Computed values

ordered In0.5Al0.5N (#1) (treated as non-magnetic) was studied in r2SCAN meta-GGA, where its density ρ equals 5.53 g/cm3 and its E_coh equals 4.71 eV atom⁻¹.
LuAgSe2 (#19) was studied in HSE06 with spin-orbit coupling where it matters, averaged at 300 K, over all directions, where its average hole effective mass (HSE06) equals 0.57 m₀.
TiCu3Zn (#63) was studied in r2SCAN+rVV10, where its density ρ equals 8.00 g/cm3, its E_hull (compound itself excluded from the hull) equals 22 meV atom⁻¹, its E_coh equals 3.92 eV atom⁻¹ and its density of states at the Fermi level equals 0.28 per eV per atom.
Within r2SCAN meta-GGA, La2MnTiO6 (#14) is found to have a formation energy per atom of -3.34 eV atom⁻¹.
TaNi9Sb2 (#123) was studied in DFT (PBEsol), where its formation energy per atom equals -0.24 eV atom⁻¹.
ScNiRh (Imma) was studied in r2SCAN meta-GGA, where its shear modulus μ equals 66 GPa and its modulus of elasticity equals 175 GPa.
A (010)-oriented surface of Cu2HgSnTe3Se (#8) was studied in r2SCAN meta-GGA, where its surface energy γ equals 0.34 J/m^2.
La3BiO6 (#148) was studied in HSE06 hybrid DFT, where its volume equals 18.0 Å3/atom.
Within HSEsol, rock-salt CaTe (Fm-3m) is found to have a net magnetic moment μ of 0.00 μB/atom.
Within r2SCAN meta-GGA, LiNb8Rh23 (#123) is found to have a shear modulus μ of 145 GPa and a modulus of elasticity of 367 GPa.
Within r2SCAN+U, the (210) surface of CrGeSbO6 (P42nm) (remark: may be polar) is found to have a surface energy γ of 1.64 J/m^2.
Within r2SCAN meta-GGA, the (321) surface of La4Pb3 (I-43d) is found to have a surface energy γ of 0.90 J/m^2.